DFT results

compound & system & theory & remark & result \\
\hline
hydroxylated monoclinic HfO2(-111), with 2.3 terminal OH and 2.3 bridging OH per nm² & C atom (bonded to 3 H and Al) of intact adsorbed AlMeCl2, coverage 0.76 per nm² & PBEsol ΔSCF on r²SCAN+rVV10 geometries & not checked against measurements; a bond of the surface opens & core-level C 1s binding-energy shift (relative to C bonded to 3 H and Al in gaseous AlMeCl2) -2.56 eV \\
α-cristobalite SiO2(101) with 4.9 Q³ silanols/nm² & C atom (in C7H9MgO3; bonded to H, 2 C and Mg) of the adsorbed product of the step O-Mg(EtCp)* + O3 → O-Mg(EtCpO3)* (earlier: Mg(EtCp)2 binds at O-H and loses EtCp as EtCpH), θ = 0.61 nm⁻² & HSE06 ΔSCF on r²SCAN+rVV10 geometries & not checked against measurements; the product may have lower forms & core-level C 1s binding-energy shift (relative to C bonded to H, 2 C and Mg in gaseous Mg(EtCp)2, C-C 1.42 Å, C-Mg 2.32 Å) -0.95 eV \\